pristine Ta(110), Ta atom (in Cl4Ta; bonded to 4 Cl, and to Ta of the surface) of the adsorbed product of the step TaCl5 → TaCl4* + Cl*, adsorbed at a surface density of 0.81 × 10¹⁴ per cm² by RPBE ΔSCF on r²SCAN+rVV10 geometries (remark: its lab check passed, but had no case like this; the product may have lower forms; less sure for a transition metal in a compound) => BE(Ta 4f7/2) relative to the Fermi edge with single-line experimental calibration 23.06 eV, Ta 4f7/2 chemical shift referenced to the substrate's own Ta 4f7/2 line 1.50 eV